Computed values

α-cristobalite SiO2(101) with 4.9 single silanols per nm², those unreacted O-H bonds that were held in place (5 per cell) around the step O-HfCl3* + H2 → O-HfHCl2* + HCl (earlier: HfCl4 binds at O-H and loses Cl as HCl), 1.6 nm² cell / finite-field PBEsol (remark: not checked against measurements; each bond is taken as a local mode) / total infrared stretching intensity before the reaction step, polarised perpendicular to the surface: 162 km/mol
gaseous Zn(iPr), name: isopropylzinc / binary-encounter-Bethe (BEB) theory on G0W0 levels//ωB97X-D3(BJ) (remark: not checked against measurements) / electron-impact total ionization cross section (TICS) at 50 eV: 11.9 Å² / electron-impact total ionization cross section (TICS) at 70 eV: 12.5 Å² / electron-impact total ionization cross section (TICS) at 100 eV: 12.2 Å² / electron-impact total ionization cross section (TICS) at 200 eV: 10.0 Å² / electron-impact total ionization cross section (TICS) at 500 eV: 6.20 Å² / electron-impact total ionization cross section (TICS) at 1000 eV: 3.90 Å²